Computed values

* bare tetragonal SrTiO3(001), TiO2-ended, ordered monolayer of the phosphonic acid C18H39O3P (R-PO(OH)2 → RPO3H* + H*, R = octadecyl, H* on a surface anion): optB88-vdW on rev-vdW-DF2 geometries (remark: not checked against measurements; a small difference, which magnifies errors) ΔE_rxn per additional molecule for a coverage change from 2.20 to 3.30 nm⁻² (exothermic if negative) -6.1 eV, ΔE_rxn per additional molecule for a coverage change from 3.30 to 4.95 nm⁻² (exothermic if negative) -3.2 eV
* clean rutile SnO2 (110) surface, ordered monolayer of the carboxylic acid C3H6O2 (R-COOH → RCOO* + H*, R = ethyl, H* on a surface anion): BEEF-vdW on rev-vdW-DF2 geometries (remark: not checked against measurements; sensitive to the slab's thickness; a small difference, which magnifies errors; at one density or more, not every molecule is bonded to the surface; at one density or more, protons moved, so the layer isn't quite the equation's product) ΔE_rxn per additional molecule for a coverage change from 3.11 to 4.66 nm⁻² (exothermic if negative) -0.7 eV